DFT results

* SnTi₂O₆ (C2/c, #15): HSE06 theoretical bandgap energy 4.24 eV
* Sc₂O₃HF (Pm, #6): r2SCAN ΔHf -3.31 eV per atom